Calculated properties

When the reaction Ti(CH3)2Cp2* → Ti(CH3)2(Cp)* + (Cp)* on Si-terminated C54-TiSi2(111) is calculated with rev-vdW-DF2 (remark: a much lower path may exist; DFT didn't follow the whole path), the Ti-C distance in the transition state (breaking bond) is 2.98 Å, the magnitude of the transition state's imaginary frequency (rigid slab) is 59 cm-1, the net Bader charge on the adsorbate in the transition state is -0.21 e and the zero-point correction to the forward barrier is -0.11 eV.